HfZr2TiO8 (P-42m) | GGA-PBEsol (remark: doubtful: it includes the strain energy of another functional's geometry) | mixing enthalpy with respect to P-43m Zr3TiO8 and P-43m Hf3TiO8: 0.204 meV atom⁻¹